{"compound": "Ge2Te5Ti2", "space_group": "P-3m1, no. 164", "method": "r2SCAN+rVV10", "N(E) within ~0.2 eV of EF [states/eV per atom]": 0.685}